Calculated properties

## Co4Pt4NiRh5 (Pm)
BEEF-vdW results
average DOS within approximately ±0.4 eV of the Fermi level: 1.376 states/eV per atom
spin polarization ratio near the Fermi energy: -21.24 %
maximum atom-resolved spin moment: 1.902 μ_B

## TiPtO4 (I4_1md)
DFT-PBEsol results
reciprocal of the direction-averaged inverse hole effective mass: 1.371 m_0
shear modulus (VRH average): 80.86 GPa
Hill-averaged Young's modulus: 218.4 GPa
stiffness matrix element C11: 460.1 GPa
stiffness matrix element C12: 35.20 GPa

## Ti7CuAl6 (P2/m), Mo substituting for Ti (site 2 of 4), 1 in 14
DFT-r2SCAN results
average DOS within approximately ±0.4 eV of the Fermi level: 0.815 states/eV per atom

## BaAgSb (I41md)
DFT-HSE06 results
calculated lowest direct bandgap: 0.827 eV